rhombohedral ordered Cd0.2Zn0.8Se0.8Te0.2 (R3m, #160), +0.8% biaxial strain in the (11-20) plane; M08-HX; calculated Eg (direct) 3.084 eV
orthorhombic PbCd2Te3 (Pmn21, #31); GGA-PBEsol; cell volume per atom 37 Å^3/atom
orthorhombic AgSbS (Pnma, #62); r²SCAN; cell volume per atom 27 Å^3/atom
monoclinic NaO2F2 (C2/m, #12); r²SCAN; calculated energy band gap 0.0 eV
triclinic CdAl2SeTe3 (P1, #1), +3% uniaxial strain along [010]; r²SCAN; lowest optical-branch frequency at the BZ center (negative for an imaginary mode) 52.80 cm^-1; average ε∞ 6.653; directionally averaged long-wavelength refractive index 2.579
monoclinic LaGaSe2 (P21/m, #11); r²SCAN; directional harmonic mean hole mass ⟨1/mh*⟩⁻¹ 0.393 m₀
Nb2WMo4 (R3m); optB86b-vdW; density of electronic states g(E) within roughly 0.2 eV on either side of the Fermi level 0.486 states/eV per atom
GeSnS2Se2 (Cm), on the lattice of ZrSnS2Se2; r²SCAN+D3(BJ); lowest optical-branch frequency at the BZ center (negative for an imaginary mode) 77.07 cm^-1
monoclinic CuNiAgIn2 (Cm, #8); GGA-PBEsol; density of electronic states g(E) within roughly 0.4 eV on either side of the Fermi level 0.432 states/eV per atom
tetragonal LaMg2Ag4 (I4/mmm, #139); r²SCAN; formation energy -0.3 eV atom⁻¹
monoclinic ordered Ba1.5Sr0.5AuO2Cl (Cm, #8); r²SCAN; mass density 5.693 g/cm^3; mean distance to the closest neighbouring atom 2.370 Å; a-axis length 19.38 Å; cell length b 4.240 Å; c-axis lattice parameter 7.362 Å; conventional-cell β 97.37 deg
InGa3AlP5 (R3m), on the lattice of InGa3AlAs5; HSE; mean distance to the closest neighbouring atom 2.469 Å; mean distance d_avg of the 4 nearest atoms from the P site 2.500 Å
Co6Zn3SnPb2 (Immm); GGA-PBEsol; magnetic moment 0.1 Bohr magnetons per atom
rhombohedral Ge2S3 (R-3, #148); rVV10; calculated energy band gap 0.2 eV
chalcopyrite AgInSe2 (I-42d); r²SCAN+D3(BJ); formation energy -0.5 eV atom⁻¹; vs lab value: formation enthalpy -241.8 kJ/mol
trigonal Pt3Si2 (P-3m1, #164); WC; density of electronic states g(E) within roughly 0.2 eV on either side of the Fermi level 0.368 states/eV per atom
NaAlS2 (C2/c); GGA-PBEsol; Debye temperature ΘD from the average sound velocity 312.9 K
rhombohedral ordered Mg0.5Cd0.5Te (R3m, #160), -2% uniaxial strain along [0001]; PET-OMAD-S (machine-learned potential); strain energy Es 1.738 meV/atom; stress along the uniaxial loading direction (positive for tension) -0.831 GPa
cubic EuAg5 (F-43m, #216); PBEsol+U; density of electronic states g(E) within roughly 0.2 eV on either side of the Fermi level 0.479 states/eV per atom; spin polarization P close to the Fermi level 26.30 %; maximum local spin moment 6.755 Bohr magnetons
rhombohedral ordered CdS0.2Te0.8 (R3m, #160); GW (G0W0 from r²SCAN); calculated Eg (direct) 1.201 eV
orthorhombic ordered ZrSe0.5S0.5 (Imma, #74); BEEF-vdW; density of electronic states g(E) within roughly 0.2 eV on either side of the Fermi level 0.742 states/eV per atom
tetragonal Ta2Ru3IrAl2 (P4mm, #99); MACE-MPA-0 (machine-learned potential); formation energy -0.7 eV atom⁻¹
cubic GaAl6BN8 (F-43m, #216), at 4.5 GPa; r²SCAN; cell volume per atom 10 Å^3/atom
monoclinic ZrO2; GGA-PBEsol (remark: without LO-TO splitting); highest optical phonon frequency at Γ 736 cm^-1; vs lab value: highest zone-centre phonon 757 cm⁻¹ (monoclinic, highest Raman-active mode, Raman spectroscopy)